Computed values

Within transition-state theory on rev-vdW-DF2//r²SCAN+rVV10, bis(ethylcyclopentadienyl)ruthenium adsorbed on a full inhibitor layer of diethyl sulfide (bound by Et2S → C2H5S* + C2H5*; 2.5 per nm²), less one molecule per cell, on bare (0001) face of ruthenium (10 Pa gas pressure, 1.57 nm² cell) (remark: not checked against measurements; the inhibitors move aside, over an unknown barrier; with estimated vibrations) is found to have a log10 of the equilibrium site occupancy (fraction of sites) by the intact molecule at 250 °C, neglecting reactions of -5.3. The hydrogen interstitial (Hᵢ) in C54 TiSi₂ (in the lowest-lying minimum on its diffusion path) was studied in RPBE (remark: a rival form or path lies close; not checked against measurements), where its defect relaxation volume equals 2.4 Å3. cubic Au (space group Fm3̄m, no. 225) (under uniaxial tension along [111], all other stress components relaxed) was studied in r2SCAN (remark: past the first instability in r2SCAN), where its shortest Au–Au bond length at peak stress among bonds present in the unstrained crystal equals 2.79 Å and its d_max(Au–Au) at peak stress over the neighbour pairs of the undeformed lattice equals 3.21 Å. Within ωB97X-D3(BJ), gaseous Cu(OAc)2 (name: bis(acetato)copper) is found to have a Hirshfeld charge q(Cu) of 0.68 e, a Hirshfeld charge on each acetato ligand of -0.34 e, a Hirshfeld spin on Cu of 0.67 and a Hirshfeld spin population on each acetato ligand of 0.16. interstitial O in amorphous In-Ga-Zn oxide (In:Ga:Zn = 5:1:6) (at a site where it rests at charge 0 as a peroxide ion, with O bonded to In at 2.17 Å, Zn at 2.21 Å, In at 2.55 Å, and O bonded to In at 2.13 Å, In at 2.38 Å, In at 2.41 Å) was studied in DD-PBE0 (remark: a learned potential made the glass; not checked against measurements, and a related check on crystals missed; a single hole may be bound too weakly; one site in one model), where its effective electron–electron correlation energy U equals -0.83 eV. gaseous Y(SH) (name: (sulfanyl)yttrium) was studied in binary-encounter-Bethe (BEB) theory on Hartree-Fock orbitals with an ωB97M-V threshold (remark: not checked against measurements; Hartree-Fock's electronic state may differ from DFT's), where its total electron impact ionisation cross-section at 50 eV equals 10.7 Å², its total electron impact ionisation cross-section at 70 eV equals 10.2 Å², its total electron impact ionisation cross-section at 100 eV equals 9.21 Å², its total electron impact ionisation cross-section at 200 eV equals 6.65 Å², its total electron impact ionisation cross-section at 500 eV equals 3.66 Å² and its total electron impact ionisation cross-section at 1000 eV equals 2.16 Å². Ruthenium diffusion by exchange with a vacancy in tetragonal Mo₂N (space group I4₁/amd, no. 141) (replacing molybdenum, with a molybdenum-site vacancy as its partner) was studied in PBEsol on r²SCAN geometries (remark: the same calculation in r2SCAN missed its lab check; the host's order may not be its lowest; the perfect host can distort, which makes this less sure; may not be converged with the cell's size; a lower path may be missing), where its Q at fixed vacancy concentration equals 2.23 eV. The reaction PCl3(g) → PCl2* + Cl* (dissociative adsorption; the two halves go to opposite ends of two neighbouring dimers) at whichever two nearby dimer atoms give the lowest path (bare Si and bare Si) on clean Si(001)-2×1 (2.36 nm² cell) was studied in transition-state theory on r²SCAN+rVV10 (remark: this method missed its lab check on barriers), where its log10 r (r in s⁻¹ per free site), from the gas phase at 1 Torr and 400 °C equals 4.5, its log10 r (r in s⁻¹ per free site), from the gas phase at 1 Torr and 600 °C equals 3.7, its log10 r (r in s⁻¹ per free site), from the gas phase at 1 Torr and 800 °C equals 3.2, its log10 r (r in s⁻¹ per free site), from the gas phase at 1 Torr and 1000 °C equals 2.9, its log₁₀ of the first-order rate constant for reaction from the adsorbed state, in s⁻¹, at 400 °C equals 9.7 and its log₁₀ of the first-order rate constant for reaction from the adsorbed state, in s⁻¹, at 600 °C equals 10.3.